Computed values

[PBE+D3(BJ)] trigonal In₄SSe₂Te (P3m1): mean electron mass = 0.07 electron masses
[PBEsol] orthorhombic SiV (Amm2), uniaxial strain ∥ [001]: +0.5%: volume = 12.8 Å³ per atom
[optB88-vdW] monoclinic PtSe₄V (P2/m), P = 1 GPa: volume = 21.5 Å³ per atom
[MACE-MPA-0 (machine-learned potential)] orthorhombic Ag₂CuPd₃Sn₂ (Pmm2): energy of formation = -0.24 eV per atom